Calculated properties

- gaseous RuH2, name: ruthenium dihydride: binary-encounter-Bethe (BEB) theory on G0W0 levels//ωB97X-D3(BJ) (remark: not checked against measurements) electron-impact total ionization cross section (TICS) at 70 eV 8.45 Å², electron-impact total ionization cross section (TICS) at 100 eV 8.09 Å², electron-impact total ionization cross section (TICS) at 200 eV 6.38 Å², electron-impact total ionization cross section (TICS) at 500 eV 3.76 Å², electron-impact total ionization cross section (TICS) at 1000 eV 2.28 Å²
- gaseous MnCpF, name: (cyclopentadienyl)fluoromanganese: binary-encounter-Bethe (BEB) theory on G0W0 levels//ωB97X-D3(BJ) (remark: not checked against measurements) electron-impact total ionization cross section (TICS) at 70 eV 15.8 Å², electron-impact total ionization cross section (TICS) at 100 eV 15.9 Å², electron-impact total ionization cross section (TICS) at 200 eV 13.3 Å², electron-impact total ionization cross section (TICS) at 500 eV 8.22 Å², electron-impact total ionization cross section (TICS) at 1000 eV 5.10 Å²
- gaseous TaOI2, name: diiodooxotantalum: binary-encounter-Bethe (BEB) theory on G0W0 levels//ωB97X-D3(BJ) (remark: not checked against measurements) electron-impact total ionization cross section (TICS) at 70 eV 16.5 Å², electron-impact total ionization cross section (TICS) at 100 eV 15.5 Å², electron-impact total ionization cross section (TICS) at 200 eV 11.7 Å², electron-impact total ionization cross section (TICS) at 500 eV 6.66 Å², electron-impact total ionization cross section (TICS) at 1000 eV 3.99 Å²
- gaseous [GaI3]2, name: gallium triiodide dimer: binary-encounter-Bethe (BEB) theory on G0W0 levels//ωB97X-D3(BJ) (remark: not checked against measurements) electron-impact total ionization cross section (TICS) at 70 eV 37.3 Å², electron-impact total ionization cross section (TICS) at 100 eV 34.3 Å², electron-impact total ionization cross section (TICS) at 200 eV 25.4 Å², electron-impact total ionization cross section (TICS) at 500 eV 14.4 Å², electron-impact total ionization cross section (TICS) at 1000 eV 8.72 Å²
- gaseous GeCp(OH), name: (cyclopentadienyl)(hydroxo)germanium: binary-encounter-Bethe (BEB) theory on G0W0 levels//ωB97X-D3(BJ) (remark: not checked against measurements) electron-impact total ionization cross section (TICS) at 70 eV 17.9 Å², electron-impact total ionization cross section (TICS) at 100 eV 17.3 Å², electron-impact total ionization cross section (TICS) at 200 eV 13.5 Å², electron-impact total ionization cross section (TICS) at 500 eV 7.88 Å², electron-impact total ionization cross section (TICS) at 1000 eV 4.76 Å²
- gaseous SCl2, name: sulfur dichloride: binary-encounter-Bethe (BEB) theory on G0W0 levels//ωB97X-D3(BJ) (remark: not checked against measurements) electron-impact total ionization cross section (TICS) at 70 eV 10.4 Å², electron-impact total ionization cross section (TICS) at 100 eV 9.89 Å², electron-impact total ionization cross section (TICS) at 200 eV 7.54 Å², electron-impact total ionization cross section (TICS) at 500 eV 4.27 Å², electron-impact total ionization cross section (TICS) at 1000 eV 2.54 Å²
- gaseous PCl2(hmds), name: (bis(trimethylsilyl)amino)dichlorophosphine: binary-encounter-Bethe (BEB) theory on G0W0 levels//ωB97X-D3(BJ) (remark: not checked against measurements) electron-impact total ionization cross section (TICS) at 70 eV 38.4 Å², electron-impact total ionization cross section (TICS) at 100 eV 36.7 Å², electron-impact total ionization cross section (TICS) at 200 eV 28.2 Å², electron-impact total ionization cross section (TICS) at 500 eV 16.1 Å², electron-impact total ionization cross section (TICS) at 1000 eV 9.68 Å²
- gaseous MgEt(NH2), name: amido(ethyl)magnesium: binary-encounter-Bethe (BEB) theory on G0W0 levels//ωB97X-D3(BJ) (remark: not checked against measurements) electron-impact total ionization cross section (TICS) at 70 eV 12.6 Å², electron-impact total ionization cross section (TICS) at 100 eV 11.9 Å², electron-impact total ionization cross section (TICS) at 200 eV 9.15 Å², electron-impact total ionization cross section (TICS) at 500 eV 5.23 Å², electron-impact total ionization cross section (TICS) at 1000 eV 3.13 Å²
- gaseous CoCl2(NMe3), name: dichloro(trimethylamine)cobalt: binary-encounter-Bethe (BEB) theory on G0W0 levels//ωB97X-D3(BJ) (remark: not checked against measurements) electron-impact total ionization cross section (TICS) at 70 eV 20.6 Å², electron-impact total ionization cross section (TICS) at 100 eV 20.4 Å², electron-impact total ionization cross section (TICS) at 200 eV 16.8 Å², electron-impact total ionization cross section (TICS) at 500 eV 10.2 Å², electron-impact total ionization cross section (TICS) at 1000 eV 6.32 Å²
- gaseous CuCl(C2Me2), name: (2-butyne)chlorocopper: binary-encounter-Bethe (BEB) theory on G0W0 levels//ωB97X-D3(BJ) (remark: not checked against measurements) electron-impact total ionization cross section (TICS) at 70 eV 15.7 Å², electron-impact total ionization cross section (TICS) at 100 eV 15.9 Å², electron-impact total ionization cross section (TICS) at 200 eV 13.7 Å², electron-impact total ionization cross section (TICS) at 500 eV 8.79 Å², electron-impact total ionization cross section (TICS) at 1000 eV 5.55 Å²
- gaseous InMe3(OH2), name: aquatrimethylindium: binary-encounter-Bethe (BEB) theory on G0W0 levels//ωB97X-D3(BJ) (remark: not checked against measurements) electron-impact total ionization cross section (TICS) at 70 eV 17.5 Å², electron-impact total ionization cross section (TICS) at 100 eV 17.1 Å², electron-impact total ionization cross section (TICS) at 200 eV 13.7 Å², electron-impact total ionization cross section (TICS) at 500 eV 8.22 Å², electron-impact total ionization cross section (TICS) at 1000 eV 5.04 Å²
- gaseous Hf(OMe)4(PMe3), name: tetramethoxo(trimethylphosphine)hafnium: binary-encounter-Bethe (BEB) theory on G0W0 levels//ωB97X-D3(BJ) (remark: not checked against measurements) electron-impact total ionization cross section (TICS) at 70 eV 38.7 Å², electron-impact total ionization cross section (TICS) at 100 eV 37.9 Å², electron-impact total ionization cross section (TICS) at 200 eV 30.3 Å², electron-impact total ionization cross section (TICS) at 500 eV 17.9 Å², electron-impact total ionization cross section (TICS) at 1000 eV 10.9 Å²